We ran r2SCAN+rVV10 on HfCl4 adsorbed on a full inhibitor layer of octylphosphonic acid (bound by OctPO3H2 + OH* → PC8H17O3* + H* + H2O; 5.0 per nm²) on amorphous HfO₂ surface with an OH density of 6.7 nm⁻² (slab cell with a surface area of 1.19 nm²) (remark: one patch of a glass that a learned potential made; the reference layer relaxed to a lower form) and found that its smallest separation between an Hf atom of the molecule and an H atom of an inhibitor is 3.01 Å, its precursor Hf height relative to the top of the undisturbed layer (highest heavy atom) is 1.6 Å and its net Bader charge of the adsorbed molecule is 0.01 e.